clean Co(0001) surface, surface Co atom (bonded to 9 Co, and to C and S of the adsorbate; 0.3 Å above the adsorbate-free surface's top heavy atom) beside reacted thiophene (rearranged), surface coverage 1.19 nm⁻² / r²SCAN on r²SCAN+rVV10 geometries (remark: other products may be lower) / Q_Bader of Co (ground state): 0.19 e / final-state Bader charge of Co, including the core-hole charge: 0.08 e / site-resolved Co spin moment in the electronic ground state: 1.35 μ_B / Co local spin moment in the core-ionized state: 0.29 μ_B
adsorbate-free (111) surface of CoSi2 with Si/Co/Si as its top three atomic layers, surface Co atom (bonded to H and 7 Si; 0.5 Å below the adsorbate-free surface's top heavy atom) beside reacted SiH3(NMe2) (split into C2H8NSi (on Co and Si) and H (on Co and Si)), surface coverage 0.91 nm⁻² / r²SCAN on r²SCAN+rVV10 geometries (remark: other products may be lower) / Q_Bader of Co (ground state): -0.91 e / final-state Bader charge of Co, including the core-hole charge: -0.65 e